Compound	Symmetry	Case	Theory	Result
CsAtF$_{2}$	R-3m	-	r²SCAN	V$_{zz}$ at the Cs nucleus 11.0 ×10²¹ V/m²; Cs quadrupolar asymmetry parameter η$_{Q}$ 0.00; magnitude of e²qQ/h at the Cs site 0.913 MHz; highest Cs NQR frequency 0.196 MHz; V$_{zz}$ at the At nucleus 455 ×10²¹ V/m²; At quadrupolar asymmetry parameter η$_{Q}$ 0.00
Ac$_{2}$GaAlO$_{6}$	Fm-3m	-	r²SCAN	V$_{zz}$ at the Ga nucleus 0.00 ×10²¹ V/m²; V$_{zz}$ at the Al nucleus 0.00 ×10²¹ V/m²; V$_{zz}$ at the Ac nucleus 0.00 ×10²¹ V/m²; V$_{zz}$ at the O nucleus 4.62 ×10²¹ V/m²; O quadrupolar asymmetry parameter η$_{Q}$ 0.00; magnitude of e²qQ/h at the O site 2.86 MHz
Zn5Te4S	Imm2	-	r2SCAN+rVV10	conduction-band effective mass along a 0.15 m_e; effective mass of electrons along the crystallographic c axis 0.15 m_e; electron effective mass along b 0.16 m_e
Sc$_{6}$C$_{2}$SeS$_{3}$	C2/m	-	r²SCAN	CIELAB lightness 61; a* -7; CIE b* 0.00; CIE 1976 a,b chroma 7
MoAl$_{4}$	Cm	-	r²SCAN	average Bader charge of Mo -3.17 e; average Bader charge of Al 0.79 e
Ba$_{8}$RhP$_{3}$Cl$_{4}$	R-3m	-	r2SCAN+rVV10	mean atoms-in-molecules (AIM) basin volume for Ba 29.6 Å³; mean atoms-in-molecules (AIM) basin volume for Rh 39.2 Å³; mean atoms-in-molecules (AIM) basin volume for P 41.8 Å³; mean atoms-in-molecules (AIM) basin volume for Cl 36.4 Å³
Li$_{4}$CuOsO$_{6}$	C2	Os-189 Moessbauer spectrometry	r²SCAN	Os isomer shift relative to a ¹⁸⁹Ir source -1.00 mm/s
Y$_{6}$Si$_{2}$SbSe$_{3}$	C2/m	-	r2SCAN+rVV10	formation energy from the elements -1.61 eV per atom
SrCa$_{2}$Cu$_{2}$	Cmc2$_{1}$	-	r2SCAN+rVV10	interband contribution to ε$_{2}$ at 0.5 eV 98; interband contribution to ε$_{2}$ at 0.75 eV 54; interband contribution to ε$_{2}$ at 1 eV 29; interband contribution to ε$_{2}$ at 1.25 eV 19; interband contribution to ε$_{2}$ at 1.5 eV 13; interband contribution to ε$_{2}$ at 2 eV 6.5
CuCrTeO$_{6}$	P4$_{2}$nm	-	r2SCAN+U	magnitude of m$_{s}$(Cu) with SOC 0.98 Bohr magnetons; magnitude of m$_{s}$(Cr) with SOC 2.25 Bohr magnetons; total spin magnetic moment with spin-orbit coupling 1.00 μB per formula unit
Ni$_{3}$Pd$_{2}$Pt$_{3}$	C2/m	-	r²SCAN	DOS(E$_{F}$) (with SOC) 0.78 per eV per atom
LaCuZn4	P-6m2	-	r²SCAN	real part of the dielectric function at 633 nm -1.4; imaginary part of the dielectric constant at a wavelength of 633 nm 22